DFT results

crystal & symmetry & system & method & result \\
\hline
Ni3In2 & P63/mmc & - & MACE-MPA-0 (machine-learned potential) & lowest zone-center optical phonon frequency (negative if imaginary) 45.59 cm⁻¹ \\
MgGaAlO4 & C2/m & Cd substituting for Ga, 1 in 6 & PBEsol & theoretical largest energy gap near the Fermi level 3.207 eV; theoretical highest occupied to lowest unoccupied eigenvalue gap 0.000 eV \\